r2SCAN gives Cs2PbTiO4 in R-3m, rhombohedral a theoretical direct band gap of 4.21 eV. Measurements on BN (cubic, F-43m) find an electron affinity of -0.3 eV. DD-RSH-CAM, as a correction to r2SCAN predicts that the BN(110) surface in F-43m, cubic (remark: about 0.6 eV more on a face of like energy) has an E_vac − E_CBM (DD-RSH-CAM) of 1.06 eV and an E_vac − E_VBM (DD-RSH-CAM, lowest-energy surface) of 7.63 eV. r2SCAN+U predicts that BaSr11Fe8O24 in Cm, monoclinic has a maximum on-site magnetic moment of 3.74 μ_B, a magnetization of 0.00 T and a min(E_non-FM) − E_FM of -200 meV per magnetic atom. r2SCAN+rVV10 predicts that YSc3C3 in P213, cubic has a cell volume per atom of 14 Å³ per atom. HSE06 predicts that GaSiTe in R-3m, rhombohedral has a theoretical energy gap of 1.2 eV. r2SCAN gives Sc4Te5 in I4/m a modulus of rigidity (G) of 35 GPa and a Young's modulus E of 86 GPa. r2SCAN predicts that FeCo4Al3 in Im-3m, cubic has a modulus of rigidity (G) of 96 GPa and a Young's modulus E of 249 GPa. r2SCAN gives Nb4MoGe5Sb5 in P4/nmm, tetragonal a ρ_calc of 8.41 g/cc, a decomposition energy (negative if stable) of 24 meV/atom, a cohesive energy E_c of 4.52 eV atom⁻¹ and a D(E_F) of 0.21 per eV per atom.